First-principles data

At the HISS level, an O vacancy with added H and F near the interface of amorphous Al₂O₃ on amorphous InGaZnO₄ (2.0 Å into the amorphous Al2O3 from interface 1) (remark: one site in one model; a lower structure may be missing; not checked against measurements) shows a binding energy (positive if bound) relative to a free H atom and a free F atom (charge +2 before and after) of 8.18 eV, a binding energy (positive if bound) relative to a free H atom and a free F atom (Fermi level at the VBM of amorphous InGaZnO4) of 8.18 eV, a binding energy (positive if bound) relative to a free H atom and a free F atom (Fermi level at mid-gap of amorphous InGaZnO4) of 8.18 eV and a binding energy (positive if bound) relative to a free H atom and a free F atom (Fermi level at the CBM of amorphous InGaZnO4) of 8.18 eV. According to hybrid DFT (HSE06), an O vacancy with added H and F near the interface of amorphous Al2O3 on amorphous InGaZn4O7 (0.2 Å into the amorphous Al2O3 from interface 1) (remark: one site in one model; a nearby site is lower; a lower state of another sort isn't counted; a lower structure may be missing; not checked against measurements) has a binding energy (positive if bound) relative to a free H atom and a free F atom (charge +2 before and after) of 7.70 eV, a binding energy (positive if bound) relative to a free H atom and a free F atom (Fermi level at the VBM of amorphous InGaZn4O7) of 7.70 eV, a binding energy (positive if bound) relative to a free H atom and a free F atom (Fermi level at mid-gap of amorphous InGaZn4O7) of 7.70 eV and a binding energy (positive if bound) relative to a free H atom and a free F atom (Fermi level at the CBM of amorphous InGaZn4O7) of 7.70 eV. At the DFT (r2SCAN) level, an O vacancy with added H and F near the interface of amorphous HfO2 on amorphous InGaZn4O7 (0.6 Å into the amorphous InGaZn4O7 from interface 1) (remark: one site in one model; not checked against measurements) shows a binding energy (positive if bound) relative to a free H atom and a free F atom (charge +1 before and after) of 6.26 eV and a binding energy (positive if bound) relative to a free H atom and a free F atom (charge 0 before and after) of 7.91 eV.